Crystal	Symmetry	Method	11 component of the elastic stiffness tensor in Voigt notation [GPa]	12 component of the elastic stiffness tensor in Voigt notation [GPa]	13 component of the elastic stiffness tensor in Voigt notation [GPa]	22 component of the elastic stiffness tensor in Voigt notation [GPa]	23 component of the elastic stiffness tensor in Voigt notation [GPa]	33 component of the elastic stiffness tensor in Voigt notation [GPa]
YBa$_2$GeS$_5$	Cmc2$_1$, #36	r²SCAN+rVV10	127	30.0	31.5	63.1	30.5	56.4
C$_4$H$_{16}$Cl$_2$CuN$_4$O$_8$	P-1, #2	r²SCAN+rVV10	30.0	13.2	12.8	29.8	12.7	25.4